First-principles data

Crystal	Space group	observed	Functional	Remark	Bulk modulus K [GPa]
tetragonal Bi4 Cd1 S8 Zn1	I-4	-	PET-OMAD-S (machine-learned potential)	-	51
Mg2SnSiP4	I-4	-	PBE	-	64
antiperovskite Sr3SnO	Pm-3m	-	PBE	-	44
cubic Al3 Co4 Fe1	Im-3m	-	PBE	-	186
rhombohedral Au7 Cs3 Rb1 Sn2	R3m	-	PET-OMat-S (machine-learned potential)	-	32
hexagonal Hf1 Mo1 N2	P-6m2	-	PBEsol	-	313
HfZrGeSiO8	I-4	-	MACE-MPA-0 (machine-learned potential)	-	216
tetragonal Co1 Fe1 Pd1	I4mm	-	PET-OMat-S (machine-learned potential)	doubtful: it relaxed to a cell whose proportions differ from the given one's by over 8%	170
NiIr3	Pm-3m	-	MACE-MPA-0 (machine-learned potential)	-	341
monoclinic ordered Si1.5Ge1.5N4	Cc	-	MACE-MPA-0+D3(BJ) (machine-learned potential)	-	190
zinc-blende gallium arsenide	-	bulk modulus = 74.8 GPa (zincblende)	PBE+D3	-	67
CsK3Hg4Sb4	P2/m	-	PBEsol+D3	doubtful: it relaxed to a cell whose proportions differ from the given one's by over 8%	26
rhombohedral Bi1 Sb1 Se1 Te2	R3m	-	PBE+D3(BJ)	-	41
monoclinic Mo1 S5 Se1 W2	Cm	-	PET-OMat-S+D3(BJ) (machine-learned potential)	-	56
monoclinic As3 Ga1 In4 Sb2	Cm	-	SevenNet-0 (machine-learned potential)	-	42
rhombohedral Al2 Ga1 In1 P4	R3m	-	PBE+D3(BJ)	-	80